First-principles data

With r2SCAN meta-GGA, we obtain for In1 La1 Ni1 [#62] a Re εr at 633 nm wavelength of 2.9 and an Im(ε) at 633 nm of 22.
Calculations on F2 Ni1 Te1 [#166] with r²SCAN+U+rVV10 yield a Re εr at 633 nm wavelength of -4.7 and an Im(ε) at 633 nm of 0.69.
With r2SCAN meta-GGA, we obtain for KHg [P-1] a Re εr at 633 nm wavelength of -4.1 and an Im(ε) at 633 nm of 2.8.
With r2SCAN meta-GGA, we obtain for Pd4 Pt1 Zn5 [#123] a Re εr at 633 nm wavelength of -5.9 and an Im(ε) at 633 nm of 11.